Calculated properties

With GGA-PBEsol, we obtain for interstitial C in a stack of monoclinic HfO₂(010) between TiN(001) electrodes with 7.5 extra O per nm² (0.7 Å from the electrode's outer plane at interface 1, 9.4×10¹³ per cm²) (remark: one site in one model) an electron transfer to the electrode from the defect (QTAIM/Bader), number of electrons of 0.69 and a charge state of the C atom by Bader charge partitioning of 0.84 e.
With HSE, we obtain for Cl_i in an Ru(0001)/a-Al₂O₃/Ru(0001) stack (2.0 Å from the electrode's outer plane at interface 1, 10.5×10¹³ per cm²) (remark: one site in one model; run without spin) an electron transfer to the electrode from the defect (QTAIM/Bader), number of electrons of -0.44 and a charge state of the Cl atom by Bader charge partitioning of -0.51 e.
With HSE, we obtain for H_i in an Ru(0001)/a-HfO₂/Ru(0001) stack (4.2 Å from the electrode's outer plane at interface 1, in the amorphous HfO2, 10.5×10¹³ per cm²) (remark: one site in one model; another charge is nearly as low; run without spin) an electron transfer to the electrode from the defect (QTAIM/Bader), number of electrons of 0.39, a closest-neighbor bond length of the H atom, to O of 0.970 Å and a charge state of the H atom by Bader charge partitioning of 0.60 e.